First-principles data

| crystal | symmetry | functional | remark | total magnetic moment per atom [Bohr magnetons per atom] |
|---|---|---|---|---|
| BaSb2O6 | P-31m | DFT (r2SCAN) | - | 0.00 |
| ScAlSe3 | R3m | r²SCAN+rVV10 | - | 0.00 |
| hexagonal UPdSn | P63/mmc, No. 194 | DFT (r2SCAN) | - | 0.00 |
| tetragonal FeNi2Zn | I4/mmm, No. 139 | DFT (r2SCAN) | - | 1.03 |
| antiperovskite Mn3NiN | Pm-3m | r²SCAN+rVV10 | - | 0.00 |
| trigonal Li3YCl6 | P-31m, No. 162 | DFT (r2SCAN) | - | 0.00 |
| tetragonal calcium imide (CaNH) | P4/nmm, No. 129 | DFT (PBE) | - | 0.00 |
| monoclinic ordered Zr0.5Ti0.5O2 | P2/c, No. 13 | hybrid DFT (HSE06) | - | 0.00 |
| orthorhombic europium(III) borate (EuBO3) | Pnma, No. 62 | DFT (r2SCAN) | - | 1.20 |
| cubic BaRu2O6 | Fm-3m, No. 225 | DFT (r2SCAN) | - | 0.00 |
| rhombohedral GdMgN2 | R-3m, No. 166 | DFT (PBE) | - | 1.50 |
| monoclinic BiOsO4 | C2/c, No. 15 | DFT (r2SCAN) | - | 0.00 |
| triclinic Tm4Y2S9 | P-1, No. 2 | DFT (r2SCAN) | 4f moments left out | 0.00 |
| tetragonal Ti2Nb7Ga | P4/mmm, No. 123 | DFT (PBE) | - | 0.00 |
| GdNiAs | P63/mmc | DFT (PBE) | - | 2.36 |
| monoclinic Fe8Ge3O16 | Cm, No. 8 | r²SCAN+U | - | 0.00 |